Computed values

At the HSE06 hybrid DFT level, Sr3Ge2As4 (C2/c) shows a theoretical min. direct gap of 1.42 eV.
According to r2SCAN meta-GGA, RbSiTe2 (Fmm2) has a magnetic moment of 0.00 μB per atom.
At the r2SCANh level, Pb7PdTi16O40 (Amm2) shows a theoretical SOC-corrected band gap of 2.96 eV and a ρ of 5.55 g/cm^3.
According to r2SCAN+rVV10, BaLa2SnOSe (P4/nmm) has a volume per atom of 29.7 Å3/atom.
According to r2SCAN+rVV10, RbLa2ThSb2Te2 (R-3m) has a bulk modulus B of 43 GPa.
At the r2SCAN+U level, FeTi3O8 (Immm) shows a magnetic moment of 0.00 μB per atom.
According to HSE06 hybrid DFT, BeSO4 (R-3) has a theoretical min. direct gap of 8.88 eV.
At the r2SCAN meta-GGA level, the Ti4V2O9 (01-13) surface (P-3c1) shows a work function Φ of 3.25 eV.
According to HSE06 hybrid DFT, Li2C2 (Cmce) has a theoretical min. direct gap of 4.90 eV.
According to r2SCAN+rVV10, CdZn2BeTe4 (I-42m) has a theoretical band-gap energy of 2.07 eV.
At the r2SCAN meta-GGA level, Pd5Ag4Al (Cmmm) shows a volume per atom of 15.7 Å3/atom.
At the DFT (PBEsol) level, CuZr2N2Se2 (P2/m) shows a ρ of 6.34 g/cm^3, an energy above the convex hull of competing phases of 85 meV atom⁻¹ and a DOS(EF) of 0.36 per eV per atom.
At the r2SCAN meta-GGA level, LuTa3Re3Os (R-3m) shows a ρ of 18.38 g/cm^3, an energy above the convex hull of competing phases of 141 meV atom⁻¹, a cohesive energy (E_coh) of 7.70 eV per atom and a DOS(EF) of 0.57 per eV per atom.
At the r2SCAN meta-GGA level, LaHfO3F (Cc) shows a bulk modulus B of 128 GPa.
At the r2SCAN meta-GGA level, the (211) surface of Ca3Zn3Te2O12 (Ia-3d) (remark: may be polar) shows a surface formation energy of 1.51 J/m².
At the r2SCAN+rVV10 level, TaNi2Te2 (Pnma) shows an enthalpy of formation of -0.39 eV per atom.